Task: estimate the HSE06-D3//r2SCAN+rVV10 result for HF adsorbate on Ge(110) with a complete Ge–H termination layer (not dissociated, surface concentration 0.74E14 cm-2) (remark: not checked against measurements).
Answer: E_slab+ads − E_slab − E_ads,free -0.14 eV

Task: estimate the RPBE-D3//r2SCAN+rVV10 result for SiMe3F adsorbed on Si(100)-(2×1), with one H on each dimer atom (not dissociated, surface concentration 0.85E14 cm-2) (remark: not checked against measurements).
Answer: E_slab+ads − E_slab − E_ads,free -0.31 eV

Task: estimate the RPBE//rev-vdW-DF2 result for CH₃NH₂* dissociation to CH₃* + NH₂* on β-Mo₂N(001) (Mo/N termination) (remark: not checked against measurements).
Answer: reaction energy E_rxn, non-interacting separate adsorbates -0.18 eV

Task: estimate the DFT (PBEsol) result for wurtzite Al0.75Sc0.25N with Ca on 8.33% of the cation sites and Zr on 8.33% of the cation sites (stress-free, one quasi-random Al28Sc12Zr4Ca4N48 cell, single domain) (remark: the same calculation in r2SCAN+rVV10 missed its lab check).
Answer: d33 40.7 pm/V, d31 -14.8 pm/V, d15 -3.1 pm/V and d33,f piezo coefficient of a clamped thin film (c-axis direction) 17.52 pm/V

Task: estimate the r2SCAN ΔSCF on r2SCAN+rVV10 geometries result for an O atom (in AlCl3HHfO2; bonded to Al and Hf) of the adsorbed product of the step Al-O-H* + HfCl4 → Al-O-HfCl3* + HCl (earlier: AlMe3 monomer binds at O-H and loses Me as CH4, then H2O replaces the grafted group's Me with OH, releasing CH4 (twice)) on hydroxylated α-cristobalite SiO₂(101) (single silanols, 4.9 OH/nm²) (at a coverage of 0.61/nm²) (remark: not checked against measurements; the product may have lower forms).
Answer: EB(O 1s) − EB(O 1s of O bonded to 2 H in gas-phase H₂O) -3.33 eV, initial-state term of ΔEB(O 1s) relative to O attached to 2 H in H₂O gas -0.07 eV and screening term in ΔEB(O 1s) relative to O bound to 2 H in H₂O(g) -3.26 eV

Q: What does rev-vdW-DF2 on r2SCAN+rVV10 geometries give for single Ti adatom on a free-standing pristine 1H-MoSe₂ monolayer (remark: the same calculation in r2SCAN+rVV10 missed its lab check; a lower state that displaces an atom of the sheet isn't counted)?
A: The binding energy at the global-minimum site with respect to the free atom, positive if bound is 2.88 eV.

Q: What does harmonic transition-state theory on rev-vdW-DF2 give for the reaction Hf(cyclo[CCHCHCHCH])* → Hf* + cyclo[CCHCHCHCH]* on Si-terminated HfSi(210) (axes b < c < a) (remark: this method missed its lab check on barriers)?
A: The log10(kf/s⁻¹) at 200 °C is -14.8, the log10(kf/s⁻¹) at 300 °C is -9.9, the log10(kf/s⁻¹) at 400 °C is -6.4 and the log10 kb (s⁻¹ per site, unit coverages) at 300 °C is 0.9.

Q: What does r2SCAN+rVV10//rev-vdW-DF2 give for the reaction CH3C(C)OH* → CH2C(C)OH* + H* on Cu(111) (remark: not checked against measurements)?
A: The reaction energy E_rxn, non-interacting separate adsorbates is 1.03 eV.

Q: What does DFT (r2SCAN) give for the Sc-for-Al substitution at the coincidence-type interphase boundary between (111)-oriented Al₃Sc and (0001)-oriented Ti (substituting for Al 1.2 Å from the interface plane, one antisite atom per 0.87 nm², matched at 1:4 surface cells, rotated by 0°, Ti strained by -1.6% and -1.6%) (remark: not checked against measurements; an idealized interface, with no sites tried inside the Ti)?
A: The ΔE_seg from a substitutional site in bulk Al₃Sc (negative = attractive) is 0.05 eV.

Task: estimate the r2SCAN-D4//ωB97X-D3(BJ) result for the gas-phase ion-pair formation e⁻ + HfF4(OMe2) → HfF4⁻ + Me2O⁺ + e⁻ (remark: not checked against measurements).
Answer: thermochemical threshold at 0 K 9.92 eV

Task: estimate the PBE0-D3(BJ)/SMD//B3LYP-D4 result for the aqueous reaction H2O + H10N6OSi4 (SMILES O[Si]12N[SiH]3N[SiH](N[SiH](N3)N1)N2) → H12N6O2Si4 (SMILES N[SiH]1N[SiH]2N[SiH](N1)N[Si](O)(O)N2) (1 molar in pure water, molecules treated as undissociated, explicit solvent omitted) (remark: checked against only a few measurements).
Answer: G(products) − G(reactants) at 25 °C -87.7 kJ mol⁻¹

Task: estimate the DD-PBE0 on HSE06 geometries result for the (La_Hf + V_O) complex in monoclinic hafnia (charge 0, spin 1/2, on the O site with 3 Hf at a mean 2.08 Å, about C1 symmetry, nucleus: La with 7 O at 2.23 to 3.13 Å, part of the defect, 3.74 Å from the atom with the most spin).
Answer: Voronoi spin population of the atom 0.202 electrons

Task: estimate the RPBE ΔSCF on r2SCAN+rVV10 geometries result for an N atom (in C6H17N3Si; bonded to 2 C and Si, and to W of the surface; N-C 1.47 to 1.48 Å, N-Si 1.85 Å, N-surface W 2.31 Å) of reacted SiH(NMe2)3 (split into C6H18N3Si (on W) and H (on W)) on bare W(110) surface (at a coverage of 0.88/nm²) (remark: not checked against measurements; other products may be lower).
Answer: EB(N 1s) + Φ(adsorbate-free surface) − EB(N 1s, N bonded to 2 C and Si in gas-phase SiH(NMe2)3) 0.11 eV

Task: estimate the r2SCAN-D4//ωB97X-D3(BJ) result for ion-pair dissociation of gaseous Ge(SiH₃) into Ge⁺ and SiH₃⁻ by electron impact (remark: not checked against measurements).
Answer: thermochemical threshold at 0 K 8.99 eV

Q: What does HSE06 ΔSCF on r2SCAN geometries give for the (O_N + V_N) complex in wurtzite gallium nitride (charge 0, atom: N with 4 Ga at 1.93 to 1.97 Å, 3.2 Å from the defect) (remark: such values missed their lab check)?
A: The N 1s core-level shift relative to the perfect crystal is -0.31 eV.

Task: estimate the hybrid DFT (HSE06) result for the (N_C + O_C) complex in 4H-silicon carbide (global-minimum configuration found for each charge state) (remark: not checked against measurements).
Answer: ΔV_rel (q = +1, EF = EV) 0.7 Å3, relaxation volume for q = +1, EF at the CBM 1.1 Å3, dE_f/dε_∥ ((001) biaxial strain, tension positive, charge state +1, EF = E_VBM) -73 meV/%, strain derivative of the defect formation energy for uniaxial stress along [100] (tensile strain positive), charge state +1, EF at the VBM, minimum over defect orientations -189 meV/% and max ∂E_form/∂ε for [100] uniaxial stress, tension positive, maximum taken over orientations, charge state q = +1, εF = VBM 73 meV/%